Calculated properties

DFT-r2SCAN run on cubic FeF3 (Pm-3m), -0.8% biaxial strain in the (001) plane finished: maximum local spin moment = 4.354 Bohr magnetons, strain energy per atom = 2.229 meV per atom, direction-averaged in-plane stress σip (positive for tension) = -2.542 GPa [experiment: unstrained FeF3 (pyrochlore, Fd-3m): ordered moment = 3.32 μB (for Fe, neutron diffraction)]
PBE+U run on MgNi3Ir4O12 (Im-3) finished: maximum local spin moment = 1.750 Bohr magnetons
PBE+U run on Eu2Cu4GeSi3 (P4mm) finished: maximum local spin moment = 6.670 Bohr magnetons
DFT-r2SCAN run on Sr3CaMn2O6 (Cm) finished: maximum local spin moment = 3.740 Bohr magnetons
DFT-PBE run on TmVO4 (I41/amd) finished: maximum local spin moment = 1.854 Bohr magnetons
WC run on HfVN2 (P4/mmm), spins ferromagnetic (remark: doubtful) finished: maximum local spin moment = 0.797 Bohr magnetons
PBE+U run on Ca2MnMoO6 (R-3m) finished: maximum local spin moment = 4.540 Bohr magnetons
PBE+U run on Sr4La2Mn6O13 (Fmmm) finished: maximum local spin moment = 4.390 Bohr magnetons